Calculated properties

With r²SCAN, we obtain for an O atom (bonded to 1 In and 2 Zn at 1.89 to 2.05 Å) in non-crystalline In–Ga–Zn oxide with [In]:[Ga]:[Zn] = 2:1:2 (quenched sample no. 5, free of defects) (remark: such values missed their lab check; a learned potential made the glass) a C_Q(¹⁷O) of 5.90 MHz and an EFG tensor asymmetry of 0.34.

Calculations on W(NtBu)2(NMe2)2 adsorbed on bare GaN(10-10) (molecularly adsorbed at 0.55 per nm²) with r²SCAN+rVV10 yield a total Bader charge summed over the adsorbate atoms, net of nuclear charge of 0.08 e and a vacuum level shift ΔE<sub>vac</sub> due to adsorption of -1.01 eV.

Calculations on the reaction GeCl2(g) + H* → GeHCl2* (insertion in a surface bond) at a surface Si atom on (111) face of silicon capped with hydrogen atoms (1.15 nm² surface cell) with ωB97M-V//r²SCAN+rVV10 with a CCSD(T) cluster correction (remark: not checked against measurements) yield an adsorption energy prior to reaction, negative for binding of -0.35 eV and an E<sub>rxn</sub> (product vs. separated reactants) of -0.96 eV.

With r²SCAN+rVV10, we obtain for the band of the Si-O stretch of OH bonded to Si (mixed with the bend of OH bonded to Si; motion of the slab's own bonds; one mode per cell) at the reacting site before the step Hf-O-H* + Ti(OMe)4 → Hf-O-Ti(OMe)3* + MeOH (earlier: HfCl4 binds at O-H and loses Cl as HCl, then H2O replaces the grafted group's Cl with OH, releasing HCl (three times)) on hydroxylated α-cristobalite SiO<sub>2</sub>(101) (single silanols, 4.9 OH/nm²) (cell area 1.6 nm²) (remark: not checked against measurements) an IR intensity per cell from the dynamic dipole normal to the surface of 60 km/mol.

Calculations on a Mn<sub>Ti</sub> center in anatase titanium dioxide (N↑ − N↓ equivalent to 3 μB at q = 0 and 4 μB at q = -1) with DD-r²SCAN (remark: the host also self-traps holes; such values missed their lab check) yield a vertical emission energy for radiative hole capture at charge state -1 of 1.39 eV and an optical ionization energy (vertical) for hole detrapping from charge 0 of 3.59 eV.

Calculations on C trapped at a vacancy of Si in NiSi in Pnma (C next to 5 Ni, including the vacancy's formation, C taken from CH4 with release of H2, removed Si referred to the pure element) with r²SCAN+rVV10 on rescaled r²SCAN geometries (remark: not checked against measurements) yield a solution energy E<sub>sol</sub> excluding zero-point energy of 4.59 eV and an E<sub>sol</sub> incl. r2SCAN ZPE of 4.00 eV.

Calculations on tetragonal (P42/nmc) HfO2 with Sc on 12.5% of the cation sites and compensating vacancies on 3.12% of the O sites (clamped to the polar phase's (001) plane at +2% biaxial strain, in its own lowest orientation, one quasi-random Hf28Sc4O62 cell) with HSE06 on r²SCAN+rVV10 geometries (remark: not checked against measurements; the tetragonal cell is distorted, and is tetragonal only on average) yield a highest occupied level relative to that of the polar Pca2_1 film, aligned at the anions of -0.12 eV and a CBO with respect to the polar Pca21 film, aligned at the anions of 0.15 eV.

Calculations on a V_O defect in the vicinity of the interface between a-Al<sub>2</sub>O<sub>3</sub> and the (001) surface of SnO (4.9 Å deep in the a-Al<sub>2</sub>O<sub>3</sub> layer measured from interface 2, bonded to 3 Al) with HISS (remark: one site in one model; a lower structure may be missing; the same calculation in HSE06 missed its lab check) yield an effective U for charge state +1 of -1.08 eV.

With RPBE//rev-vdW-DF2, we obtain for scission of CH<sub>2</sub>C(C)CH* into CH<sub>2</sub>CC* and CH* on Al-terminated ZrAl<sub>3</sub> (110) in the D0₂₃ (ZrAl3-type) structure an activation energy from the adsorbed reactant of 1.55 eV.

Calculations on a K<sub>Cd</sub> center in hawleyite (cadmium sulfide) (atoms exchanged with reservoirs of the pure elements) with HSE (remark: not checked against measurements) yield a defect formation energy at mid-gap of 1.04 eV, an equilibrium charge state for a mid-gap Fermi level of -1 e, a formation energy in the +2 charge state with the Fermi level at the valence band maximum of 1.02 eV, a formation energy in the +1 charge state with the Fermi level at the valence band maximum of 1.11 eV and a formation energy in the -1 charge state with the Fermi level at the valence band maximum of 2.09 eV.

Calculations on the gas-phase dissociative electron attachment e⁻ + Cu(acac)(NMe3) → Cu(NMe3) + acac⁻ (acac: acetylacetonato) with PBE0-D3(BJ)//ωB97X-D3(BJ) (remark: not checked against measurements) yield a thermodynamic threshold (T = 0 K) of 1.26 eV.

Calculations on randomly placed C atoms on Ni sites in Al<sub>3</sub>Ni<sub>2</sub> in P-3m1 (15% of Ni sites, equivalent to 6.0 per 100 total lattice sites) with GGA-PBEsol (remark: many defects may have changed form on relaxing; a cell changed shape, which a film might not allow) yield a root mean square deviation (RMSD) of atomic positions from the lattice sites of 0.29 angstrom and a largest principal lattice strain in any cell vs. the perfect crystal at the same volume (±2 points) of 3.7 %.

With RPBE ΔSCF on r²SCAN+rVV10 geometries, we obtain for a surface Cu atom (bonded to 8 Cu, and to Si of the adsorbate; level with the adsorbate-free surface's top heavy atom) beside reacted trisilylamine (split into H8NSi3 (on Cu) and H (on Cu)) on uncovered (100) face of copper (θ = 0.99 nm⁻²) (remark: its lab check passed, but had no case like this; other products may be lower) a binding energy of the Cu 2p3/2 photoemission line (zero at the Fermi level, calibrated using one measured line) of 932.73 eV and a ΔBE(Cu 2p3/2) vs. the substrate peak of -0.08 eV.

Calculations on the gas-phase dissociative electron attachment e⁻ + Ti(CH2Ph)Cl3 → TiCl3⁻ + CH2Ph with r²SCAN-D4//ωB97X-D3(BJ) (remark: not checked against measurements) yield a thermodynamic threshold (T = 0 K) of 0.08 eV.

Calculations on a H<sub>i</sub> center in monoclinic hafnium oxide (net charge -1 e) with r²SCAN + T-matrix (remark: not checked against measurements; the defect's scattering is probably a little low; a charged defect's resonance can depend on the cell's size; the host's anharmonic force constants fit less well than usual) yield a lowest resonant phonon-scattering frequency, sharp or broad, from the scattering phase shifts of 3.0 THz.

Calculations on the Ge<sub>Zr</sub>–Nb<sub>Zr</sub> pair in m-zirconia (charge +1, atom: O with 1 Ge at 1.93 Å, 1 Nb at 2.13 Å and 1 Zr at 2.20 Å, 1.9 Å from the defect) with r²SCAN ΔSCF (remark: such values missed their lab check) yield an O 1s core-level shift relative to the same site in the perfect crystal of 0.48 eV, an O 1s BE shift referenced to the mean over O sites in the pristine host of 0.26 eV, an initial-state O 1s binding-energy shift with respect to the corresponding site in the pristine crystal of 0.63 eV and a screening contribution to the O 1s binding-energy shift with respect to the corresponding site in the pristine crystal of -0.15 eV.

With r²SCAN, we obtain for an O atom (bonded to 3 In and 1 Ga; to 3 In without the defect; 3.51 Å from the defect) at an O vacancy (charge 0; the missing O was bonded to 1 In, 1 Ga and 2 Zn; nearest metals Ga at 1.7 Å, Zn at 2.0 Å, In at 2.4 Å, Zn at 2.5 Å and Ga at 3.2 Å) in non-crystalline In–Ga–Zn oxide with [In]:[Ga]:[Zn] = 3:2:1 (remark: such values missed their lab check; a learned potential made the glass) a C_Q(¹⁷O) of -2.06 MHz and an EFG tensor asymmetry of 0.41.

Calculations on an In atom (bonded to 6 O at 2.13 to 2.24 Å) in non-crystalline In–Ga–Zn oxide with [In]:[Ga]:[Zn] = 10:1:1 (quenched sample no. 5, free of defects) with HSE06 on r²SCAN geometries (remark: such values missed their lab check, which had only other elements; a learned potential made the glass) yield a ¹¹⁵In C_Q of 102 MHz.

With r²SCAN, we obtain for the Mg<sub>Hf</sub>–Y<sub>Zr</sub> pair in ordered Hf<sub>0.5</sub>Zr<sub>0.5</sub>O<sub>2</sub> in Pc (alloy with ordered site occupancies, energetically preferred defect structure taken separately for each charge) (remark: the pair may not be bound; not checked against measurements) a lowest principal value of the elastic dipole tensor for q = -3, E<sub>F</sub> = E<sub>VBM</sub> (positive = expansive) of 5.9 eV, an elastic dipole tensor, middle principal component, q = -3, E<sub>F</sub> at VBM, positive if the defect expands the lattice of 16.2 eV and an elastic dipole tensor, max. principal value (q = -3, E<sub>F</sub> at VBM, > 0 for expansion) of 18.3 eV.

With PBEsol on HSE06 geometries, we obtain for the Ca<sub>Al</sub>–Sc<sub>Al</sub> pair in wurtzite aluminum nitride in P6<sub>3</sub>mc (defect charge +1, total spin 1, approximate point group Cs) a total spin population on the Al atoms of 0.03 electrons, a total spin population on the Ca atoms of 0.09 electrons, a total spin population on the N atoms of 1.88 electrons and a total spin population on the Sc atoms of 0.00 electrons.

With r²SCAN, we obtain for Cu on Al's site in RhAl in Pm-3m (remark: not checked against measurements) a defect formation energy of dissolved Cu, chemical potentials fixed by bulk Cu and bulk Al of 1.45 eV.

Calculations on the etch step (*P)2(*PH)GaF → the surface without it + GaF(g) (GaF leaving; once the site has reacted with 1 HF) on bare GaP(110) (1.25 nm² cell) with r²SCAN+rVV10 (remark: not checked against measurements; it's only for a move to another site) yield a reaction energy excluding product desorption of 1.98 eV.

Calculations on a single O atom bound to the Mo(110) slab already carrying 2.3 C2H5C5H4 fragments per nm² (surface cell area 1.75 nm²) with RPBE//rev-vdW-DF2 (remark: the same calculation in rev-vdW-DF2 missed its lab check on clean surfaces; the clean surface's cell may differ in width) yield a change in adsorption energy relative to the clean surface (positive = weaker binding) of 0.26 eV.

Calculations on an Os<sub>Si</sub> center in 4H-silicon carbide (4H polytype, charge -1, spin 1/2, on the hexagonal site of Si, about Cs symmetry, nucleus: C with 4 Si at 1.88 to 1.90 Å, 4.77 Å from the atom with the most spin) with PBEsol on HSE06 geometries yield an isotropic HFCC for ¹³C of 13.4 MHz, an anisotropic ¹³C HFC A<sub>aniso</sub> (A∥ = A<sub>iso</sub> + 2A_aniso) of 0.50 MHz and a spin density integrated over the atom's Voronoi cell of 0.007 electrons.